First-principles data

[r2SCAN meta-GGA] PaEuS₄ in I4₁/amd, no. 141: net magnetization = 0.00 μ_B/atom
[r2SCAN meta-GGA] InPd₄LiNa₂ in P4/mmm, no. 123: net magnetization = 0.00 μ_B/atom
[r2SCAN meta-GGA] corundum-type Ta₂Mg₄O₉: net magnetization = 0.00 μ_B/atom
[r2SCAN meta-GGA] PdTiP in Pnma, no. 62 (remark: the magnetic order is undecided): net magnetization = 0.27 μ_B/atom